Relaxed structures from a DFT study of Cu on Si's site at the C core of the basal 90° Shockley partial in SiC (P63mc)

They can include metastable forms and reference structures, such as a clean host or a free molecule. Learned potentials proposed many of the starting structures, and made any amorphous part.

The defect in the dipole's cell (C448CuSi447, charge -1), relaxed in r2SCAN:
896
Lattice="19.5304 -20.1947 -1.4829 17.7455 20.1947 1.5496 0 0 12.3107" pbc="T T T"
C 7.03 -2.967 -0.062
Si 5.351 -2.249 -0.088
C 19.106 -17.97 -0.034
Si 20.906 -17.345 -0.032
C 20.985 -15.451 -0.009
C 15.69 -15.426 -0.014
Si 17.464 -14.802 -0.008
Si 22.78 -14.827 -0.002
C 17.5 -12.909 0.013
C 22.816 -12.92 0.023
Si 15.737 -12.277 0.014
Si 21.043 -12.287 0.021
Si 26.391 -12.309 0.045
C 10.429 -10.42 0.025
C 15.736 -10.399 0.033
C 21.052 -10.391 0.04
Si 13.962 -9.781 0.034
Si 19.272 -9.761 0.04
Si 24.619 -9.745 0.049
C 8.648 -7.956 0.01
Si 10.421 -7.36 0.041
C 31.814 -5.313 0.027
Si 6.946 -4.847 -0.02
Si 28.179 -4.572 0.035
C 33.738 -2.81 -0.007
C 28.169 -2.599 0.001
Si 31.97 -2.149 -0.023
C 26.398 -10.39 0.051
C 13.941 -7.904 0.052
C 19.25 -7.865 0.059
C 24.615 -7.827 0.064
C 29.974 -7.818 0.051
Si 15.696 -7.263 0.058
Si 21.021 -7.23 0.065
Si 26.399 -7.174 0.065
C 10.415 -5.515 0.065
C 15.646 -5.384 0.08
C 20.967 -5.339 0.086
C 26.383 -5.252 0.08
Si 12.145 -4.831 0.08
Si 17.391 -4.73 0.087
Si 22.736 -4.692 0.093
C 12.101 -2.959 0.119
C 17.28 -2.839 0.108
C 22.619 -2.799 0.123
Si 15.481 -2.223 0.119
Si 20.789 -2.187 0.116
Si 26.223 -2.074 0.131
C 15.268 -0.339 0.131
C 20.574 -0.304 0.135
Si 18.764 0.321 0.123
Si 10.349 -2.431 0.159
Si 13.423 0.264 0.184
Si 24.044 0.369 0.193
C 25.84 -0.219 0.299
C 9.874 -0.593 0.375
C 8.458 -0.557 1.095
C 29.622 -0.194 1.302
C 2.942 -0.317 1.415
Si 4.778 0.296 1.376
Si 31.413 0.386 1.424
C 4.943 2.187 1.434
Si 6.789 2.767 1.444
Si 18.248 -17.333 1.507
C 23.659 -15.47 1.533
C 18.329 -15.442 1.528
Si 14.834 -14.778 1.528
Si 20.113 -14.813 1.533
C 14.857 -12.896 1.55
Si 7.771 -7.351 1.543
C 7.787 -5.496 1.529
C 4.445 -2.874 1.457
C 31 -2.756 1.529
Si 7.932 -2.394 1.466
Si 2.722 -2.212 1.456
Si 34.673 -2.184 1.526
Si 29.209 -2.049 1.499
C 34.883 -0.291 1.489
Si 36.689 0.333 1.502
C 31.587 2.274 1.498
Si 33.362 2.881 1.512
Si 28.166 3.019 1.525
C 6.824 4.679 1.496
C 28.178 4.867 1.541
Si 29.948 5.449 1.539
C 12.207 9.786 1.549
Si 10.43 10.443 1.542
Si 15.776 10.409 1.55
C 15.801 12.312 1.53
C 21.102 12.284 1.537
Si 17.586 12.932 1.529
Si 22.876 12.889 1.54
Si 12.243 12.978 1.528
C 17.647 14.826 1.508
C 22.916 14.767 1.519
Si 14.101 15.487 1.504
Si 19.439 15.453 1.505
C 19.559 17.35 1.476
Si 17.816 17.997 1.474
C 20.152 -12.914 1.555
C 25.489 -12.942 1.577
Si 13.091 -12.274 1.551
Si 18.384 -12.284 1.556
Si 23.715 -12.294 1.567
C 13.088 -10.41 1.569
C 18.389 -10.396 1.575
C 23.725 -10.387 1.583
Si 11.313 -9.809 1.568
Si 16.613 -9.767 1.576
Si 21.943 -9.754 1.583
Si 27.292 -9.743 1.593
C 11.302 -7.951 1.58
C 16.588 -7.879 1.596
C 21.927 -7.85 1.601
C 27.296 -7.813 1.6
Si 13.053 -7.299 1.595
Si 18.35 -7.244 1.601
Si 23.706 -7.208 1.606
Si 29.08 -7.167 1.589
C 13.018 -5.429 1.623
C 18.294 -5.358 1.623
C 23.664 -5.309 1.626
C 29.093 -5.231 1.576
Si 9.554 -4.917 1.611
Si 14.756 -4.763 1.626
Si 20.051 -4.714 1.629
Si 30.925 -4.657 1.563
Si 25.444 -4.644 1.63
C 10.466 2.214 1.592
C 15.93 2.199 1.64
C 21.246 2.228 1.643
C 26.43 2.389 1.637
Si 12.247 2.757 1.62
Si 17.69 2.834 1.634
Si 22.983 2.875 1.643
C 12.24 4.687 1.593
C 17.611 4.725 1.607
C 22.919 4.759 1.61
Si 8.634 5.298 1.559
Si 14.012 5.333 1.597
Si 19.374 5.363 1.605
Si 24.661 5.429 1.596
C 8.635 7.234 1.552
C 13.993 7.246 1.575
C 19.338 7.257 1.583
C 24.642 7.298 1.578
C 29.954 7.317 1.559
Si 12.204 7.869 1.566
Si 17.556 7.878 1.577
Si 22.867 7.893 1.58
Si 28.179 7.919 1.563
C 17.55 9.771 1.557
C 22.856 9.765 1.565
Si 21.089 10.397 1.557
Si 26.397 10.378 1.568
C 9.586 -3.091 1.675
C 14.664 -2.887 1.653
C 19.932 -2.822 1.652
C 25.35 -2.744 1.667
Si 12.88 -2.28 1.671
Si 18.12 -2.203 1.651
Si 23.484 -2.156 1.667
C 12.638 -0.457 1.697
C 17.917 -0.318 1.663
C 23.216 -0.279 1.718
Si 16.094 0.304 1.67
Si 21.414 0.337 1.678
Si 26.622 0.543 1.881
Cu 10.649 0.17 1.965
Si 7.537 0.212 2.799
Si 28.833 0.548 2.805
C 5.637 -0.36 2.88
C 19.106 -17.97 3.044
Si 20.905 -17.346 3.045
C 7.022 -2.982 3.005
Si 5.347 -2.252 2.982
C 32.24 -0.262 2.977
Si 2.081 0.321 2.962
Si 34.039 0.349 3.022
C 7.689 2.101 2.974
C 2.244 2.213 2.984
C 34.207 2.239 3.048
C 29.008 2.394 3.042
Si 4.062 2.826 2.981
Si 30.768 2.942 3.044
Si 5.936 5.332 3.035
C 14.978 14.843 3.046
C 20.293 14.808 3.049
Si 22.076 15.424 3.048
Si 16.782 15.466 3.042
C 16.899 17.364 3.017
C 20.985 -15.452 3.068
C 15.69 -15.426 3.063
Si 17.464 -14.803 3.07
Si 22.78 -14.828 3.075
C 17.5 -12.91 3.091
C 22.815 -12.921 3.1
Si 15.737 -12.278 3.092
Si 21.043 -12.287 3.099
Si 26.39 -12.31 3.123
C 10.428 -10.42 3.103
C 15.736 -10.399 3.111
C 21.052 -10.391 3.117
C 26.398 -10.39 3.129
Si 13.962 -9.781 3.112
Si 19.272 -9.761 3.118
Si 24.619 -9.745 3.126
C 8.648 -7.957 3.088
C 13.941 -7.905 3.131
C 19.25 -7.865 3.137
C 24.615 -7.827 3.142
C 29.974 -7.819 3.128
Si 10.421 -7.36 3.119
Si 15.696 -7.262 3.139
Si 21.021 -7.23 3.143
Si 26.399 -7.175 3.143
C 10.411 -5.517 3.147
C 31.814 -5.313 3.105
Si 6.941 -4.855 3.053
Si 28.179 -4.572 3.113
C 33.738 -2.81 3.071
C 28.17 -2.599 3.078
Si 31.97 -2.149 3.055
Si 9.562 2.686 3.1
C 9.519 4.649 3.123
C 14.928 4.707 3.141
C 20.273 4.736 3.148
C 25.544 4.83 3.136
C 30.812 4.815 3.072
Si 11.315 5.298 3.122
Si 16.7 5.348 3.14
Si 22.027 5.38 3.144
Si 27.299 5.464 3.091
C 11.31 7.229 3.106
C 16.669 7.251 3.118
C 21.994 7.266 3.122
C 27.294 7.324 3.1
Si 9.53 7.871 3.093
Si 14.883 7.874 3.111
Si 20.217 7.882 3.118
Si 25.519 7.91 3.113
C 9.537 9.797 3.082
C 14.882 9.776 3.092
C 20.207 9.767 3.099
C 25.511 9.769 3.108
Si 13.105 10.42 3.085
Si 18.438 10.403 3.092
Si 23.738 10.385 3.101
C 13.128 12.333 3.069
C 18.459 12.3 3.071
C 23.741 12.258 3.083
Si 14.921 12.946 3.066
Si 20.237 12.919 3.071
C 15.645 -5.383 3.164
C 20.967 -5.339 3.164
C 26.383 -5.253 3.157
Si 12.13 -4.809 3.165
Si 17.389 -4.729 3.166
Si 22.735 -4.692 3.171
C 12.071 -2.928 3.209
C 17.275 -2.838 3.188
C 22.619 -2.799 3.201
Si 15.472 -2.221 3.192
Si 20.789 -2.187 3.194
Si 26.224 -2.074 3.209
C 15.239 -0.338 3.212
C 20.572 -0.304 3.213
Si 13.367 0.264 3.23
Si 18.761 0.321 3.2
C 13.218 2.163 3.174
C 18.6 2.214 3.177
C 23.865 2.259 3.189
Si 14.992 2.807 3.168
Si 20.35 2.849 3.176
Si 25.568 2.969 3.174
Si 10.307 -2.35 3.256
Si 24.044 0.369 3.271
C 25.84 -0.219 3.377
C 9.773 -0.619 3.689
C 8.259 -0.589 4.254
C 29.623 -0.194 4.38
Si 4.769 0.29 4.45
C 4.442 -2.877 4.532
Si 2.72 -2.214 4.532
C 2.936 -0.319 4.492
Si 31.414 0.386 4.502
C 4.941 2.182 4.512
Si 6.786 2.763 4.521
Si 17.816 17.996 4.55
C 18.012 19.892 4.522
Si 18.248 -17.334 4.585
C 23.658 -15.471 4.611
C 18.33 -15.442 4.605
Si 14.834 -14.778 4.606
Si 20.113 -14.813 4.61
C 14.857 -12.897 4.627
C 20.152 -12.914 4.633
Si 13.091 -12.274 4.629
Si 18.384 -12.284 4.634
Si 23.714 -12.294 4.645
C 13.088 -10.41 4.646
Si 11.313 -9.809 4.645
Si 7.765 -7.356 4.621
C 7.774 -5.506 4.608
Si 30.926 -4.657 4.64
C 31.001 -2.756 4.607
Si 7.878 -2.416 4.558
Si 34.673 -2.184 4.603
Si 29.21 -2.049 4.577
C 34.883 -0.291 4.566
Si 36.689 0.333 4.579
C 31.587 2.274 4.575
Si 33.362 2.881 4.589
Si 28.166 3.019 4.602
C 6.821 4.677 4.573
C 28.178 4.867 4.618
Si 8.629 5.295 4.635
Si 29.948 5.449 4.616
C 8.633 7.232 4.634
C 29.954 7.317 4.637
Si 12.202 7.866 4.642
Si 28.179 7.919 4.641
C 12.207 9.784 4.627
C 17.55 9.771 4.634
C 22.856 9.764 4.641
Si 10.43 10.443 4.62
Si 15.776 10.408 4.627
Si 21.089 10.396 4.635
Si 26.397 10.377 4.646
C 15.801 12.312 4.608
C 21.101 12.282 4.614
Si 17.586 12.932 4.606
Si 22.873 12.886 4.617
Si 12.243 12.978 4.605
C 17.647 14.825 4.585
C 22.912 14.762 4.594
Si 14.101 15.487 4.581
Si 19.439 15.452 4.582
C 19.559 17.349 4.551
C 25.488 -12.942 4.654
C 18.389 -10.396 4.653
C 23.725 -10.387 4.661
Si 16.613 -9.767 4.654
Si 21.942 -9.754 4.66
Si 27.292 -9.743 4.671
C 11.302 -7.95 4.658
C 16.589 -7.879 4.674
C 21.928 -7.85 4.678
C 27.296 -7.813 4.678
Si 13.052 -7.296 4.671
Si 18.351 -7.243 4.679
Si 23.706 -7.208 4.684
Si 29.08 -7.167 4.666
C 13.016 -5.425 4.697
C 18.294 -5.357 4.701
C 23.665 -5.309 4.704
C 29.093 -5.231 4.654
Si 9.539 -4.924 4.688
Si 14.747 -4.751 4.703
Si 20.051 -4.713 4.707
Si 25.444 -4.643 4.707
C 14.646 -2.861 4.733
C 19.931 -2.821 4.73
C 25.35 -2.744 4.745
Si 12.855 -2.255 4.75
Si 18.119 -2.201 4.727
Si 23.484 -2.156 4.744
C 17.911 -0.317 4.739
Si 16.087 0.307 4.742
C 10.507 2.099 4.725
C 15.926 2.201 4.714
C 21.246 2.229 4.72
C 26.43 2.389 4.715
Si 12.29 2.766 4.707
Si 17.689 2.834 4.709
Si 22.983 2.875 4.721
C 12.234 4.676 4.673
C 17.61 4.725 4.684
C 22.919 4.759 4.687
Si 14.014 5.33 4.673
Si 19.374 5.362 4.682
Si 24.661 5.429 4.673
C 13.991 7.242 4.652
C 19.337 7.256 4.66
C 24.642 7.298 4.656
Si 17.556 7.878 4.654
Si 22.867 7.892 4.657
C 9.544 -3.111 4.757
C 12.56 -0.377 4.822
C 23.216 -0.279 4.796
Si 21.414 0.338 4.755
Si 10.684 0.192 4.969
Si 26.623 0.544 4.959
Si 7.472 0.191 5.854
Si 28.833 0.548 5.883
C 5.605 -0.364 5.972
Si 2.079 0.32 6.041
C 19.106 -17.97 6.122
Si 20.905 -17.347 6.123
C 20.985 -15.452 6.146
C 15.69 -15.426 6.141
Si 17.464 -14.803 6.147
Si 6.933 -4.862 6.136
C 6.998 -2.998 6.1
C 33.739 -2.81 6.149
Si 5.33 -2.257 6.067
Si 31.97 -2.149 6.132
C 32.24 -0.262 6.055
Si 34.04 0.349 6.1
C 7.681 2.1 6.054
C 2.243 2.212 6.062
C 34.207 2.239 6.126
C 29.008 2.394 6.119
Si 4.06 2.825 6.058
Si 30.768 2.942 6.122
C 30.812 4.815 6.15
Si 5.933 5.332 6.112
C 13.128 12.333 6.146
C 18.458 12.299 6.148
Si 14.921 12.946 6.143
Si 20.235 12.918 6.148
C 14.978 14.843 6.123
C 20.291 14.807 6.126
Si 22.075 15.421 6.125
Si 16.782 15.466 6.12
C 16.899 17.364 6.094
Si 22.779 -14.828 6.153
C 17.5 -12.909 6.169
C 22.815 -12.921 6.178
Si 15.737 -12.278 6.17
Si 21.043 -12.287 6.176
Si 26.389 -12.311 6.2
C 10.428 -10.42 6.181
C 15.736 -10.399 6.188
C 21.052 -10.391 6.195
C 26.399 -10.391 6.206
Si 13.962 -9.78 6.189
Si 19.272 -9.761 6.196
Si 24.619 -9.745 6.204
C 8.648 -7.957 6.166
C 13.941 -7.903 6.207
C 19.25 -7.865 6.215
C 24.615 -7.828 6.219
C 29.974 -7.818 6.206
Si 10.421 -7.359 6.197
Si 15.695 -7.259 6.215
Si 21.021 -7.23 6.22
Si 26.399 -7.174 6.22
C 10.412 -5.516 6.224
C 15.643 -5.377 6.238
C 20.967 -5.339 6.241
C 26.383 -5.253 6.235
C 31.814 -5.313 6.182
Si 12.134 -4.814 6.239
Si 17.389 -4.727 6.243
Si 22.736 -4.692 6.249
Si 28.179 -4.572 6.191
C 28.17 -2.599 6.156
Si 9.545 2.695 6.21
C 9.524 4.634 6.194
C 14.932 4.711 6.22
C 20.273 4.736 6.226
C 25.544 4.83 6.213
Si 11.318 5.297 6.202
Si 16.704 5.352 6.218
Si 22.027 5.38 6.222
Si 27.299 5.464 6.168
C 11.309 7.226 6.184
C 16.67 7.252 6.196
C 21.994 7.266 6.199
C 27.294 7.324 6.178
Si 9.53 7.871 6.17
Si 14.882 7.873 6.188
Si 20.217 7.882 6.195
Si 25.519 7.91 6.191
C 9.538 9.797 6.16
C 14.882 9.775 6.169
C 20.207 9.766 6.176
C 25.51 9.769 6.186
Si 13.105 10.419 6.162
Si 18.438 10.403 6.169
Si 23.736 10.383 6.178
C 23.737 12.253 6.161
C 12.075 -2.93 6.284
C 17.274 -2.836 6.265
C 22.619 -2.798 6.278
Si 10.306 -2.395 6.309
Si 15.474 -2.218 6.271
Si 20.789 -2.187 6.271
Si 26.224 -2.074 6.286
C 15.246 -0.334 6.295
C 20.572 -0.304 6.289
Si 13.413 0.281 6.331
Si 18.761 0.322 6.276
Si 24.044 0.369 6.348
C 13.24 2.174 6.265
C 18.6 2.214 6.253
C 23.865 2.259 6.266
Si 15.01 2.816 6.25
Si 20.351 2.85 6.253
Si 25.568 2.969 6.252
C 25.84 -0.219 6.454
C 9.874 -0.567 6.646
C 8.291 -0.558 7.292
C 29.623 -0.194 7.457
Si 4.757 0.292 7.532
C 4.434 -2.878 7.617
Si 7.887 -2.394 7.616
Si 2.715 -2.214 7.614
C 2.929 -0.318 7.575
C 34.884 -0.291 7.645
Si 31.413 0.386 7.58
C 4.938 2.184 7.591
Si 6.782 2.769 7.597
C 19.558 17.349 7.63
Si 17.816 17.996 7.628
C 18.01 19.891 7.601
Si 18.248 -17.334 7.663
C 23.657 -15.47 7.689
C 18.329 -15.442 7.683
Si 14.833 -14.778 7.683
Si 20.112 -14.813 7.688
C 14.857 -12.897 7.705
C 20.152 -12.913 7.711
C 25.487 -12.94 7.731
Si 13.091 -12.274 7.706
Si 18.384 -12.284 7.711
Si 23.713 -12.293 7.722
C 13.088 -10.41 7.723
C 18.389 -10.395 7.73
C 23.725 -10.386 7.738
Si 11.313 -9.809 7.723
Si 16.613 -9.766 7.731
Si 21.942 -9.754 7.738
Si 27.292 -9.742 7.748
C 11.303 -7.951 7.736
Si 7.768 -7.353 7.699
Si 13.053 -7.298 7.747
Si 29.08 -7.166 7.744
C 7.78 -5.501 7.687
C 29.093 -5.231 7.731
Si 30.926 -4.657 7.718
C 31.001 -2.756 7.685
Si 34.674 -2.185 7.682
Si 29.21 -2.049 7.655
Si 36.69 0.333 7.659
C 31.587 2.274 7.653
Si 33.362 2.881 7.667
Si 28.165 3.019 7.68
C 6.819 4.681 7.651
C 28.178 4.867 7.696
Si 8.628 5.293 7.713
Si 29.948 5.449 7.694
C 8.635 7.228 7.708
C 13.991 7.243 7.731
C 19.338 7.257 7.738
C 24.642 7.298 7.734
C 29.954 7.317 7.715
Si 12.202 7.867 7.721
Si 17.556 7.879 7.732
Si 22.867 7.892 7.735
Si 28.179 7.919 7.719
C 12.207 9.784 7.704
C 17.55 9.771 7.712
C 22.855 9.763 7.72
Si 10.431 10.444 7.697
Si 15.776 10.408 7.705
Si 21.088 10.395 7.713
Si 26.397 10.377 7.724
C 15.801 12.312 7.685
C 21.098 12.28 7.692
Si 17.586 12.932 7.684
Si 22.87 12.883 7.695
Si 12.243 12.978 7.683
C 17.647 14.825 7.663
C 22.905 14.757 7.674
Si 14.102 15.487 7.659
Si 19.438 15.452 7.66
C 16.588 -7.877 7.75
C 21.928 -7.85 7.756
C 27.296 -7.813 7.756
Si 18.351 -7.243 7.756
Si 23.706 -7.208 7.761
C 13.018 -5.426 7.773
C 18.294 -5.356 7.777
C 23.665 -5.308 7.781
Si 9.543 -4.916 7.761
Si 14.75 -4.751 7.781
Si 20.052 -4.713 7.784
Si 25.444 -4.643 7.785
C 9.556 -3.087 7.829
C 14.649 -2.86 7.81
C 19.932 -2.821 7.807
C 25.35 -2.744 7.822
Si 12.862 -2.256 7.828
Si 18.121 -2.201 7.804
Si 23.484 -2.156 7.822
C 17.916 -0.317 7.816
Si 16.098 0.308 7.824
Si 21.414 0.338 7.832
C 10.508 2.094 7.804
C 15.935 2.202 7.795
C 21.246 2.229 7.797
C 26.43 2.389 7.793
Si 12.301 2.771 7.793
Si 17.695 2.836 7.789
Si 22.983 2.876 7.798
C 12.235 4.678 7.753
C 17.612 4.726 7.762
C 22.919 4.759 7.765
Si 14.017 5.332 7.753
Si 19.375 5.363 7.76
Si 24.661 5.429 7.751
C 12.576 -0.374 7.906
C 23.217 -0.278 7.873
Si 26.622 0.544 8.036
Si 10.703 0.193 8.059
Si 7.494 0.209 8.914
C 5.621 -0.359 9.043
Si 28.833 0.547 8.96
Si 5.337 -2.253 9.141
C 32.24 -0.262 9.132
Si 2.082 0.321 9.124
C 7.685 2.111 9.128
C 2.243 2.213 9.142
Si 4.06 2.826 9.137
C 19.105 -17.97 9.2
Si 20.905 -17.345 9.201
C 20.985 -15.451 9.224
C 15.69 -15.426 9.219
Si 17.464 -14.803 9.225
Si 22.779 -14.826 9.231
C 17.5 -12.91 9.246
Si 15.737 -12.278 9.247
C 8.648 -7.956 9.244
Si 6.938 -4.853 9.21
C 7.011 -2.982 9.167
C 33.739 -2.81 9.226
C 28.17 -2.599 9.233
Si 31.97 -2.149 9.21
Si 34.039 0.349 9.178
C 34.207 2.239 9.204
C 29.008 2.394 9.197
Si 30.768 2.942 9.199
C 30.812 4.815 9.227
Si 5.932 5.336 9.19
Si 27.299 5.464 9.246
Si 9.53 7.875 9.245
C 9.538 9.799 9.235
C 14.882 9.775 9.247
Si 13.105 10.42 9.24
Si 18.437 10.403 9.248
C 13.128 12.333 9.224
C 18.458 12.299 9.227
C 23.739 12.256 9.239
Si 14.922 12.946 9.221
Si 20.235 12.917 9.226
C 14.978 14.843 9.201
C 20.289 14.806 9.205
Si 22.071 15.42 9.204
Si 16.782 15.466 9.198
C 16.9 17.364 9.173
C 22.815 -12.92 9.256
Si 21.043 -12.286 9.254
Si 26.388 -12.307 9.276
C 10.428 -10.42 9.258
C 15.736 -10.4 9.265
C 21.052 -10.391 9.272
C 26.397 -10.388 9.284
Si 13.963 -9.781 9.266
Si 19.272 -9.761 9.273
Si 24.619 -9.744 9.282
C 13.942 -7.905 9.283
C 19.25 -7.865 9.292
C 24.615 -7.827 9.297
C 29.974 -7.818 9.283
Si 10.421 -7.359 9.273
Si 15.696 -7.26 9.292
Si 21.021 -7.23 9.298
Si 26.399 -7.174 9.298
C 10.413 -5.512 9.298
C 15.645 -5.378 9.314
C 20.968 -5.339 9.318
C 26.383 -5.252 9.312
C 31.814 -5.313 9.26
Si 12.139 -4.819 9.316
Si 17.391 -4.728 9.32
Si 22.736 -4.692 9.326
Si 28.179 -4.572 9.268
C 17.277 -2.837 9.342
Si 15.479 -2.219 9.35
Si 20.79 -2.187 9.348
C 13.244 2.174 9.344
C 18.602 2.215 9.332
C 23.865 2.259 9.344
Si 9.548 2.701 9.295
Si 15.015 2.818 9.331
Si 20.352 2.85 9.331
Si 25.568 2.969 9.329
C 9.525 4.639 9.268
C 14.934 4.712 9.298
C 20.273 4.737 9.304
C 25.544 4.83 9.291
Si 11.319 5.301 9.283
Si 16.706 5.352 9.296
Si 22.027 5.38 9.3
C 11.309 7.228 9.262
C 16.67 7.253 9.274
C 21.994 7.266 9.278
C 27.294 7.323 9.256
Si 14.883 7.874 9.267
Si 20.218 7.882 9.274
Si 25.518 7.91 9.269
C 20.207 9.766 9.255
C 25.51 9.77 9.264
Si 23.737 10.384 9.256
C 12.085 -2.936 9.359
C 22.619 -2.799 9.356
Si 10.322 -2.4 9.394
Si 26.224 -2.074 9.364
C 15.256 -0.334 9.373
C 20.575 -0.304 9.366
Si 13.426 0.28 9.418
Si 18.767 0.322 9.354
Si 24.044 0.369 9.426
C 25.84 -0.219 9.532
C 9.897 -0.566 9.708
C 8.314 -0.551 10.343
C 29.623 -0.194 10.535
Si 4.783 0.294 10.614
Si 18.247 -17.333 10.741
C 4.446 -2.873 10.696
Si 7.898 -2.385 10.686
Si 2.722 -2.212 10.693
Si 29.209 -2.049 10.732
C 2.946 -0.317 10.656
C 34.883 -0.291 10.723
Si 36.688 0.333 10.736
Si 31.413 0.386 10.657
C 4.943 2.187 10.669
C 31.587 2.274 10.731
Si 6.785 2.777 10.675
Si 33.362 2.881 10.745
C 6.82 4.687 10.726
C 17.647 14.825 10.742
Si 14.102 15.487 10.737
Si 19.439 15.453 10.739
C 19.558 17.35 10.712
Si 17.816 17.996 10.708
C 18.012 19.892 10.682
C 23.659 -15.469 10.766
C 18.329 -15.442 10.761
Si 14.833 -14.778 10.761
Si 20.113 -14.812 10.766
C 14.857 -12.896 10.783
C 20.152 -12.913 10.788
C 25.489 -12.94 10.809
Si 13.092 -12.274 10.784
Si 18.384 -12.284 10.789
Si 23.715 -12.294 10.801
C 13.088 -10.409 10.801
C 18.389 -10.396 10.808
C 23.725 -10.387 10.816
Si 11.313 -9.809 10.8
Si 16.613 -9.767 10.808
Si 21.942 -9.754 10.816
Si 27.291 -9.742 10.826
C 11.303 -7.95 10.812
C 16.588 -7.879 10.827
C 21.927 -7.85 10.834
C 27.296 -7.813 10.833
Si 7.768 -7.351 10.777
Si 13.055 -7.302 10.824
Si 18.351 -7.244 10.834
Si 23.706 -7.207 10.839
Si 29.08 -7.166 10.822
C 7.781 -5.497 10.763
C 13.022 -5.434 10.847
C 29.093 -5.231 10.809
Si 9.545 -4.921 10.838
Si 30.926 -4.657 10.796
C 31 -2.756 10.762
Si 34.673 -2.184 10.76
Si 28.165 3.019 10.758
C 12.237 4.682 10.83
C 17.613 4.726 10.84
C 22.919 4.759 10.843
C 28.178 4.867 10.774
Si 8.626 5.31 10.786
Si 14.017 5.333 10.832
Si 19.375 5.364 10.838
Si 24.661 5.429 10.829
Si 29.948 5.449 10.772
C 8.633 7.24 10.779
C 13.992 7.245 10.808
C 19.338 7.257 10.816
C 24.642 7.298 10.812
C 29.954 7.317 10.792
Si 12.203 7.87 10.799
Si 17.556 7.879 10.81
Si 22.867 7.893 10.813
Si 28.179 7.919 10.796
C 12.207 9.786 10.781
C 17.55 9.772 10.79
C 22.856 9.764 10.798
Si 10.43 10.444 10.775
Si 15.776 10.409 10.783
Si 21.088 10.396 10.79
Si 26.397 10.378 10.802
C 15.801 12.312 10.763
C 21.1 12.282 10.77
Si 17.586 12.932 10.762
Si 22.873 12.886 10.772
Si 12.243 12.978 10.76
C 22.91 14.762 10.752
C 18.295 -5.357 10.854
C 23.664 -5.308 10.859
Si 14.752 -4.755 10.858
Si 20.052 -4.714 10.861
Si 25.444 -4.643 10.863
C 9.562 -3.093 10.901
C 14.655 -2.864 10.885
C 19.934 -2.822 10.884
C 25.35 -2.744 10.9
Si 12.87 -2.262 10.906
Si 18.124 -2.202 10.883
Si 23.484 -2.156 10.9
C 17.924 -0.317 10.892
Si 16.107 0.307 10.903
Si 21.414 0.338 10.911
C 10.509 2.107 10.874
C 15.935 2.201 10.874
C 21.246 2.229 10.876
C 26.43 2.389 10.87
Si 12.303 2.774 10.875
Si 17.694 2.836 10.868
Si 22.983 2.875 10.876
C 12.582 -0.379 10.975
C 23.217 -0.279 10.951
Si 10.725 0.218 11.136
Si 26.622 0.544 11.114
Si 7.551 0.239 11.991
Si 28.833 0.548 12.038
C 5.662 -0.357 12.131
C 32.239 -0.262 12.21
Si 2.082 0.322 12.198
C 7.696 2.127 12.202
C 2.244 2.214 12.218
Si 4.062 2.827 12.215
Si 34.039 0.349 12.256
C 34.207 2.239 12.282
C 29.008 2.394 12.275
Si 30.768 2.942 12.277
C 9.519 4.674 12.327
C 30.812 4.815 12.305
Si 5.935 5.335 12.269
Si 27.299 5.464 12.324
C 11.311 7.235 12.338
C 27.294 7.324 12.333
Si 9.53 7.873 12.324
Si 14.883 7.875 12.345
Si 25.518 7.91 12.347
C 9.537 9.798 12.314
C 14.883 9.776 12.324
C 20.207 9.767 12.333
C 25.51 9.77 12.341
Si 13.105 10.42 12.318
Si 18.438 10.403 12.326
Si 23.738 10.385 12.334
C 13.128 12.334 12.302
C 18.459 12.3 12.304
C 23.74 12.257 12.316
Si 14.921 12.946 12.299
Si 20.237 12.919 12.304
C 14.978 14.843 12.279
C 20.293 14.808 12.283
Si 22.077 15.424 12.283
Si 16.781 15.466 12.276
C 16.898 17.364 12.251
C 13.238 2.164 12.42
C 18.601 2.214 12.411
C 23.865 2.259 12.422
Si 9.561 2.743 12.379
Si 15.004 2.813 12.409
Si 20.351 2.849 12.41
Si 25.568 2.969 12.407
C 14.932 4.711 12.376
C 20.273 4.736 12.382
C 25.544 4.83 12.369
Si 11.318 5.309 12.361
Si 16.703 5.351 12.374
Si 22.027 5.38 12.378
C 16.67 7.252 12.351
C 21.994 7.266 12.355
Si 20.218 7.882 12.352
C 18.012 19.892 13.757
